formula & theory & remark & result \\
\hline
Co(0001)/CaSnO$_3$(001) interface & r2SCAN+rVV10 with HSE06 band edges & - & electron Schottky barrier 0.666 eV \\
hexagonal Co(0001)/monoclinic ZrS$_3$(001) contact & r2SCAN+rVV10 with HSE06 band edges & this method failed a lab check: a barrier's change between two metals on one substrate & electron Schottky barrier 0.248 eV; hole Schottky barrier 1.72 eV \\
Pnma LaCrO3 (001) covered by I4/mmm TiAl3 (112) & r2SCAN+rVV10 with HSE06 band edges & this method failed a lab check: a barrier's change between two metals on one substrate & electron Schottky barrier 1.60 eV; hole Schottky barrier 2.81 eV \\
fcc Al(110)/cubic Gd$_2$O$_3$(110) contact & r2SCAN+rVV10 with HSE06 band edges & this method failed a lab check: a barrier's change between two metals on one substrate; 4f levels left out & electron Schottky barrier 0.692 eV; hole Schottky barrier 4.70 eV \\
cubic LaZn(100)/orthorhombic BaTiO$_3$(100) contact & r2SCAN+rVV10 with HSE06 band edges & this method failed a lab check: a barrier's change between two metals on one substrate & electron Schottky barrier 0.200 eV; hole Schottky barrier 3.32 eV \\
tetragonal Ba$_2$Nb$_5$O$_9$(001)/zinc-blende BeTe(110) contact & r2SCAN+rVV10 with HSE06 band edges & this method failed a lab check: a barrier's change between two metals on one substrate & electron Schottky barrier 0.330 eV; hole Schottky barrier 2.05 eV \\
orthorhombic Pd$_2$B(010)/orthorhombic YF$_3$(010) contact, coincidence cell 2 & r2SCAN+rVV10 with HSE06 band edges & this method failed a lab check: a barrier's change between two metals on one substrate & electron Schottky barrier 3.70 eV; hole Schottky barrier 6.62 eV \\
Ge(111)/ZrGe interface & r2SCAN with HSE06 band edges & - & electron Schottky barrier 0.163 eV; hole Schottky barrier 0.490 eV \\
P63/mmc Lu(0001) on C2/m Sc2Si2O7(110) & r2SCAN+rVV10 with HSE06 band edges & this method failed a lab check: a barrier's change between two metals on one substrate & electron Schottky barrier 0.959 eV; hole Schottky barrier 5.43 eV \\
AlSb(110)/Ru$_2$Si interface & r2SCAN with HSE06 band edges & this method failed a lab check: a barrier's change between two contacts on one III–V crystal; this method failed a lab check: a barrier's change between two nitrides or other such compounds on Si or Ge & electron Schottky barrier 0.956 eV; hole Schottky barrier 0.615 eV \\
cubic RuAl(110)/monoclinic As$_2$Te$_3$(100) contact, coincidence cell 4 & r2SCAN+rVV10 with HSE06 band edges & this method failed a lab check: a barrier's change between two metals on one substrate & electron Schottky barrier 0.297 eV; hole Schottky barrier 0.368 eV \\
fcc Pd(111)/palmierite-type Sr$_3$V$_2$O$_8$(0001) contact & r2SCAN+rVV10 with HSE06 band edges & this method failed a lab check: a barrier's change between two metals on one substrate & electron Schottky barrier 2.18 eV; hole Schottky barrier 3.05 eV \\
Fm-3m Al(100) on Pnma LaInO3(100) & r2SCAN+rVV10 with HSE06 band edges & this method failed a lab check: a barrier's change between two metals on one substrate & electron Schottky barrier 0.225 eV; hole Schottky barrier 4.12 eV \\
cubic TiN(100)/orthorhombic BaMgF$_4$(010) contact & r2SCAN+rVV10 with HSE06 band edges & this method failed a lab check: a barrier's change between two metals on one substrate & electron Schottky barrier 1.35 eV; hole Schottky barrier 8.11 eV \\
monolayer SnS on Sb(0001) & r2SCAN+rVV10 with HSE06 band edges & this method failed a lab check: a barrier's change between two contacts, against spectra & electron Schottky barrier 1.09 eV; hole Schottky barrier 1.05 eV \\
1L-GaS contacted by Pd(110) & r2SCAN+rVV10 with HSE06 band edges & this method failed a lab check: a barrier's change between two contacts, against spectra & electron Schottky barrier 1.13 eV; hole Schottky barrier 2.15 eV \\
In(101)/SrMoO$_4$(112) interface & r2SCAN+rVV10 with HSE06 band edges & - & electron Schottky barrier 0.874 eV \\
CrB-type TaB(001)/rhombohedral RbHoSe$_2$(10-14) contact & r2SCAN+rVV10 with HSE06 band edges & this method failed a lab check: a barrier's change between two metals on one substrate; 4f levels left out & electron Schottky barrier 0.436 eV; hole Schottky barrier 2.13 eV \\
monolayer GaTe on RuAl(110) & r2SCAN+rVV10 with HSE06 band edges & this method failed a lab check: a barrier's change between two contacts, against spectra & electron Schottky barrier 0.816 eV; hole Schottky barrier 1.31 eV \\
CdZnTe$_2$(001)/Ti interface & r2SCAN with HSE06 band edges & this method failed a lab check: a barrier's change between two contacts on one III–V crystal; this method failed a lab check: a barrier's change between two nitrides or other such compounds on Si or Ge & electron Schottky barrier 0.895 eV; hole Schottky barrier 0.582 eV \\
Fm-3m Al(100) on I23 Bi12SiO20(100) & r2SCAN+rVV10 with HSE06 band edges & this method failed a lab check: a barrier's change between two metals on one substrate & electron Schottky barrier 0.411 eV; hole Schottky barrier 2.96 eV \\
bcc V(110)/spinel MgSc$_2$S$_4$(100) contact, coincidence cell 2 & r2SCAN+rVV10 with HSE06 band edges & this method failed a lab check: a barrier's change between two metals on one substrate & electron Schottky barrier 0.179 eV; hole Schottky barrier 2.43 eV \\
cubic SrTl(110)/tetragonal InGaP$_2$(100) [zincblende (110)] contact & r2SCAN+rVV10 with HSE06 band edges & this method failed a lab check: a barrier's change between two metals on one substrate & electron Schottky barrier 0.921 eV; hole Schottky barrier 0.859 eV \\
cubic LaPd$_3$(110)/γ-Sr$_2$GeSe$_4$(010) contact & r2SCAN+rVV10 with HSE06 band edges & this method failed a lab check: a barrier's change between two metals on one substrate & electron Schottky barrier 1.01 eV; hole Schottky barrier 1.63 eV \\